Calculations on Gd6WO12 in R-3 with hybrid DFT (HSE06) yield a calculated band gap of 4.4 eV.
With DFT (r2SCAN), we obtain for monoclinic CaZrGe₂O₇ in C2 a density of 4.37 g/cm³, an energy above competing phases of 5 meV/atom and a cohesive energy of 5.90 eV/atom.
Calculations on Al2SbP in I-42d with hybrid DFT (HSE06) yield a calculated least direct gap of 1.80 eV.
Calculations on Ag2MgSnSe2S2 in C2 with r2SCAN+rVV10 yield an energy of formation of -0.6 eV/atom.
Calculations on cubic Sm₄RhTl in F4̄3m with DFT (r2SCAN) yield a density of 9.00 g/cm³, an energy above competing phases of -7 meV/atom and a states at Fermi level of 0.71 per eV per atom.
Calculations on monoclinic Ba₃MoO₆ in P2₁/c with r2SCAN+U (remark: without LO-TO splitting) yield a top optical phonon of 756 cm-1.
With r2SCAN+U, we obtain for tetragonal SrCu₂O₄ in I4₁/amd a volume of 14 Å³/atom.
With DFT (r2SCAN), we obtain for orthorhombic Ca₅Ga₆O₁₄ in Cmc2₁ an electronic permittivity by r2SCAN of 3.22.
With DFT (r2SCAN), we obtain for monoclinic Pr₆N₅ in C2/m an energy of formation of -1.4 eV/atom.
With DFT (r2SCAN), we obtain for orthorhombic CdAlSbSe in I2₁2₁2₁ a density of 4.87 g/cm³, an energy above competing phases of 41 meV/atom and a cohesive energy of 2.94 eV/atom.
With DFT (r2SCAN), we obtain for monoclinic Li₃Zn₂SbO₆ in C2/m a calculated least direct gap of 3.52 eV.
With r2SCAN+rVV10, we obtain for orthorhombic Zr₃WN₆ in Iba2 a bulk modulus of 169 GPa.